- o-HfO2 in Pca2_1, hafnium-site yttrium (Y(Hf)), charge +1, spin 1, about C1 symmetry, nucleus: O with 2 Hf at 2.11 to 2.14 Å, 1 O at 2.32 Å and 1 Y at 2.37 Å, 4.39 Å from the atom with the most spin: r²SCAN on HSE06 geometries (remark: a lower, rearranged state exists; the defect's images may have set the spin's place; the electron may be partly the host's own) nuclear quadrupole coupling constant of ¹⁷O -8.14 MHz, net unpaired spin inside the atomic Voronoi polyhedron 0.509 electrons
- InGaZnO4 in P2/m, W on In's site, Ga and Zn ordered in rows, charge +1, spin 1, on the In site with 6 O at a mean 2.19 Å, about C2h symmetry, nucleus: O with 1 Ga at 1.96 Å and 3 In at 2.19 to 2.23 Å, 3.94 Å from the atom with the most spin, mean of 4 alike: r²SCAN on HSE06 geometries (remark: sensitive to the k-mesh) nuclear quadrupole coupling constant of ¹⁷O -1.33 MHz, net unpaired spin inside the atomic Voronoi polyhedron 0.005 electrons
- sapphire (Al2O3), aluminum-site gold (Au(Al)), charge -1, spin 1/2, about C1 symmetry, nucleus: O with 3 Al at 1.80 to 1.94 Å and 1 Au at 2.05 Å, 2.05 Å from the atom with the most spin: PBEsol on HSE06 geometries (remark: the sign means little, as η is near 1) nuclear quadrupole coupling constant of ¹⁷O 2.74 MHz
- monoclinic Ga2O3, lithium-iron pair (Li(Ga)–Fe(Ga)), charge -2, spin 5/2, on the Ga site with 6 O at a mean 2.00 Å and the Ga site with 6 O at a mean 2.00 Å, about C1 symmetry, nucleus: O with 2 Ga at 1.82 to 1.84 Å and 1 Fe at 1.99 Å, 1.99 Å from the atom with the most spin: r²SCAN on HSE06 geometries nuclear quadrupole coupling constant of ¹⁷O 5.74 MHz, net unpaired spin inside the atomic Voronoi polyhedron 0.105 electrons
- monoclinic ZrO2, zirconium-site technetium (Tc(Zr)), charge +2, spin 1/2, about C1 symmetry, nucleus: O with 1 Tc at 1.86 Å and 2 Zr at 2.26 to 2.29 Å, 1.86 Å from the atom with the most spin: r²SCAN on HSE06 geometries nuclear quadrupole coupling constant of ¹⁷O -4.75 MHz, net unpaired spin inside the atomic Voronoi polyhedron 0.054 electrons
- ordered Hf0.5Zr0.5O2 in Pc, magnesium-lanthanum pair (Mg(Hf)–La(Hf)), polar orthorhombic phase, Hf and Zr in alternate (001) planes, charge 0, spin 1/2, about C1 symmetry, nucleus: O with 2 Hf at 2.08 to 2.14 Å, 1 O at 2.15 Å and 1 Zr at 2.22 Å, 2.15 Å from the atom with the most spin: r²SCAN on HSE06 geometries (remark: a lower, rearranged state exists) nuclear quadrupole coupling constant of ¹⁷O -4.96 MHz, net unpaired spin inside the atomic Voronoi polyhedron 0.365 electrons
- anatase TiO2 in I41/amd, Co on Ti's site, charge +1, spin 1, about Cs symmetry, nucleus: O with 1 Co at 1.80 Å and 2 Ti at 2.20 to 2.40 Å, 1.8 Å from the atom with the most spin: r²SCAN on HSE06 geometries (remark: a lower, rearranged state exists) nuclear quadrupole coupling constant of ¹⁷O -7.32 MHz, net unpaired spin inside the atomic Voronoi polyhedron 0.769 electrons
- zircon (ZrSiO4), yttrium-yttrium pair (Y(Zr)–Y(Zr)), charge -1, spin 1/2, about Cs symmetry, nucleus: O with 1 Si at 1.60 Å and 2 Zr at 2.15 to 2.30 Å, 2.65 Å from the atom with the most spin, mean of 2 alike: r²SCAN on HSE06 geometries (remark: the sign means little, as η is near 1) nuclear quadrupole coupling constant of ¹⁷O 1.92 MHz
- bixbyite Y2O3, hydrogen-hafnium pair (H(i)–Hf(Y)), charge +1, spin 1/2, on the Y site with 6 O at a mean 2.28 Å, about C1 symmetry, nucleus: O with 4 Y at 2.24 to 2.32 Å and 1 H at 2.55 Å, 2.55 Å from the atom with the most spin: r²SCAN on HSE06 geometries (remark: this charge is never the stable one) nuclear quadrupole coupling constant of ¹⁷O -1.09 MHz, net unpaired spin inside the atomic Voronoi polyhedron 0.046 electrons
- hexagonal La2O3, lanthanum-site copper (Cu(La)), charge +2, spin 1, about C1 symmetry, nucleus: O with 5 La at 2.67 to 2.78 Å and 2 O at 2.95 to 2.98 Å, with the most spin, mean of 2 alike: r²SCAN on HSE06 geometries (remark: a lower, rearranged state exists) nuclear quadrupole coupling constant of ¹⁷O -14.1 MHz, net unpaired spin inside the atomic Voronoi polyhedron 0.792 electrons
- alpha-quartz SiO2 in P3_221, copper-germanium pair (Cu(i)–Ge(Si)), charge 0, spin 1/2, about C1 symmetry, nucleus: O with 2 Si at 1.65 to 1.66 Å and 1 Cu at 1.98 Å, 1.98 Å from the atom with the most spin: HSE06 hybrid DFT (remark: this charge is never the stable one; the sign means little, as η is near 1) nuclear quadrupole coupling constant of ¹⁷O 4.79 MHz, nuclear quadrupole coupling asymmetry η 0.95
- MgO, sodium-boron pair (Na(Mg)–B(Mg)), charge -1, spin 1/2, about Cs symmetry, nucleus: O with 1 B at 1.52 Å, 4 Mg at 2.08 to 2.44 Å and 1 Na at 2.19 Å, 1.52 Å from the atom with the most spin, mean of 2 alike: r²SCAN on HSE06 geometries nuclear quadrupole coupling constant of ¹⁷O -4.85 MHz, net unpaired spin inside the atomic Voronoi polyhedron 0.041 electrons
- HfSiO4 in I4_1/amd, hafnium-site cobalt (Co(Hf)), charge +1, spin 3, about C1 symmetry, nucleus: O with 1 Si at 1.64 Å, 1 Co at 1.93 Å and 1 Hf at 2.28 Å, 1.93 Å from the atom with the most spin: r²SCAN on HSE06 geometries (remark: a lower, rearranged state exists; the ground state is unsure) nuclear quadrupole coupling constant of ¹⁷O -3.81 MHz, net unpaired spin inside the atomic Voronoi polyhedron 0.187 electrons